Computed values

Np2Rh2In (#127), (100) surface, 11.2 Å film by DFT-LDA → density of states within about 0.2 eV of the Fermi level 3.035 states/eV per atom, spin polarisation near the Fermi level 77.58 %, largest spin moment on one atom 3.375 μB
InAl2P3 (#9) by r²SCAN → hole mass (harmonic mean over directions) 0.325 m_e, shear modulus (Hill average) 45.79 GPa, Young's modulus (Hill average) 116.1 GPa, Poisson's ratio (Hill average) 0.268, Vickers hardness (empirical estimate) 6.914 GPa, longitudinal speed of sound in a polycrystal 6.625 km/s
CdZn2STe2 (P3m1), (11-20) surface, 8.5 Å film by mBEEF (remark: doubtful: it includes the strain energy of another functional's geometry) → surface energy 0.3 J/m2
In2Ga2S3Se (Cm) by rev-vdW-DF2 (remark: without LO-TO splitting) → highest zone-center phonon 320 cm-1